First-principles data

When Pd_Mo in A15 AlMo3 in Pm-3n (1 in 24) is calculated with DFT (PBEsol), the average DOS within approximately ±0.4 eV of the Fermi level is 0.535 states/eV per atom.
When Zr4PtSi in P4/mcc is calculated with DFT (PBEsol), the average DOS within approximately ±0.4 eV of the Fermi level is 0.993 states/eV per atom.
When Au3Mg2Ca3 in P63/mcm is calculated with r2SCAN-L, the average DOS within approximately ±0.4 eV of the Fermi level is 0.544 states/eV per atom.
We ran HSE06 hybrid DFT on a neutral Ga vacancy (2-fold site) in BaCo2Ga9 in P6/mmm (24-atom cell) and found that its average DOS within approximately ±0.4 eV of the Fermi level is 0.315 states/eV per atom.
When S_N in WTiN in I41md (1 in 10) is calculated with r2SCAN meta-GGA, the average DOS within approximately ±0.4 eV of the Fermi level is 0.508 states/eV per atom.
We ran DFT (PBEsol) on Co_Ni in Heusler Ni2LiGe (1 in 16) and found that its average DOS within approximately ±0.4 eV of the Fermi level is 0.585 states/eV per atom.
When Zn_Ge in Mg6SrGe2 in P4/mmm (1 in 8) is calculated with r2SCAN meta-GGA, the average DOS within approximately ±0.4 eV of the Fermi level is 0.302 states/eV per atom.
When As_Sb^0 (site 4 of 4) in Ga4InAsSb4 in R3m (30-atom cell) is calculated with rMS-RPBEl, the average DOS within approximately ±0.4 eV of the Fermi level is 0.055 states/eV per atom.
When V_Zr^0 in ZrRu2PbO6 in R3 (40-atom cell) is calculated with HSE06 hybrid DFT, the average DOS within approximately ±0.4 eV of the Fermi level is 0.093 states/eV per atom, the spin polarization around the Fermi energy is -95.62 %, the total magnetization of the cell is 12 μ_B and the maximum spin magnetic moment on a single atom is 1.229 μ_B.
When Zr_Ca in Pd2CaP2 in P2/m (1 in 6) is calculated with r2SCAN+D3(BJ), the average DOS within approximately ±0.4 eV of the Fermi level is 0.388 states/eV per atom.
We ran DFT (PBEsol) on Ga3InY8O2 in Pm and found that its average DOS within approximately ±0.4 eV of the Fermi level is 0.663 states/eV per atom and its alloy formation enthalpy from the P21/m parent compounds Y4In2O and Y4Ga2O is 12.69 meV/atom.
We ran DFT (PBEsol) on CaF2-type nickel disilicide and found that its average DOS within approximately ±0.4 eV of the Fermi level is 0.324 states/eV per atom.
When Zn2Ir4TiHf in P4/mmm is calculated with HSE06 hybrid DFT (remark: doubtful), the average DOS within approximately ±0.4 eV of the Fermi level is 0.097 states/eV per atom.
We ran MS0 on Te_P (next to 6 Ru and 3 Ti) in RuTiP in P31m (1 in 9) and found that its average DOS within approximately ±0.4 eV of the Fermi level is 0.549 states/eV per atom.
When a neutral Ti-on-Si antisite (next to 1 Ni, 3 Si and 3 Ti) in Ti2CoNi2Si10 in R-3m (45-atom cell) is calculated with DFT-LDA, the average DOS within approximately ±0.4 eV of the Fermi level is 0.438 states/eV per atom, the total magnetization of the cell is 0.000 μ_B and the maximum spin magnetic moment on a single atom is 0.000 μ_B.
When Zn_Fe (next to 2 Fe and 10 Mn) in Fe3Mn13 in Amm2 (1 in 6) is calculated with r2SCAN+rVV10, the average DOS within approximately ±0.4 eV of the Fermi level is 0.672 states/eV per atom, the spin polarization around the Fermi energy is -52.24 %, the total magnetization of the cell is 111.8 μ_B and the maximum spin magnetic moment on a single atom is 3.851 μ_B.
We ran GAM on Rh_Ir in Ga4CoIr2 in R-3m (1 in 8) and found that its average DOS within approximately ±0.4 eV of the Fermi level is 0.574 states/eV per atom.
We ran DFT-LDA on In4Cu3Ni5 in P2/m and found that its average DOS within approximately ±0.4 eV of the Fermi level is 0.525 states/eV per atom.
We ran vdW-DF3-opt1 on V_Ti^0 in W4NbTiN6 in Pmm2 (48-atom cell) and found that its average DOS within approximately ±0.4 eV of the Fermi level is 0.368 states/eV per atom.
We ran DFT (PBEsol) on V_Ag^0 in AgPdSc2 in P4/mmm (32-atom cell) and found that its average DOS within approximately ±0.4 eV of the Fermi level is 0.887 states/eV per atom.
When W substituting for Sc in ScZrN2 in P4/mmm (10% W) is calculated with DFT (PBEsol), the average DOS within approximately ±0.4 eV of the Fermi level is 0.255 states/eV per atom.
When Be_Ni (14-fold site) in Ni4Ti3 in R-3 (1 in 16) is calculated with HISS, the average DOS within approximately ±0.4 eV of the Fermi level is 0.438 states/eV per atom.
When AlCuGe in F-43m is calculated with rSCAN, the average DOS within approximately ±0.4 eV of the Fermi level is 0.233 states/eV per atom.
When Li substituting for Ni (next to 6 Fe, 2 Mn, 3 Ni and 1 Pt) in MnFe2PtNi2 in Pm (12.5% Li) is calculated with DFT (PBEsol), the average DOS within approximately ±0.4 eV of the Fermi level is 0.950 states/eV per atom, the spin polarization around the Fermi energy is -16.24 %, the total magnetization of the cell is 40.19 μ_B and the maximum spin magnetic moment on a single atom is 3.282 μ_B.
We ran DFT (PBEsol) on Mg_Sc (11-fold site) in ZnPt2Sc4 in R-3m (1 in 16) and found that its average DOS within approximately ±0.4 eV of the Fermi level is 0.706 states/eV per atom.
We ran r2SCAN meta-GGA on Mn_V (site 2 of 2) in V2NbTa3C6 in P3m1 (1 in 8) (remark: doubtful: the cells may differ in a second way, such as a distortion that only some of them made, so their differences needn't come from the stated change) and found that its average DOS within approximately ±0.4 eV of the Fermi level is 0.375 states/eV per atom.
When Mo_W in CrWO4 in Cmmm (1 in 4) is calculated with DFT (PBEsol) (remark: not the ground state), the average DOS within approximately ±0.4 eV of the Fermi level is 0.317 states/eV per atom, the spin polarization around the Fermi energy is 7.52 %, the total magnetization of the cell is 13.04 μ_B and the maximum spin magnetic moment on a single atom is 2.475 μ_B.
We ran DFT (PBEsol) on Mo_V in GaV2C in P63/mmc (1 in 16) and found that its average DOS within approximately ±0.4 eV of the Fermi level is 0.565 states/eV per atom.
When V_Ru^0 (site 3 of 3) in PdRu3Sc4 in P4/mmm (32-atom cell) is calculated with HSE06 hybrid DFT, the average DOS within approximately ±0.4 eV of the Fermi level is 0.374 states/eV per atom.
When P_Ga^0 (next to 1 N) in Al2Ga2N3P in R3m (32-atom cell) is calculated with DFT (PBEsol), the average DOS within approximately ±0.4 eV of the Fermi level is 0.052 states/eV per atom.
We ran r2SCAN meta-GGA on Zn_Ag (site 3 of 6) in CuAg2 in P3m1 (1 in 24) and found that its average DOS within approximately ±0.4 eV of the Fermi level is 0.261 states/eV per atom.
We ran DFT-LDA on Pt substituting for Ir in MgIrP in P21/c (1 in 8) and found that its average DOS within approximately ±0.4 eV of the Fermi level is 0.233 states/eV per atom.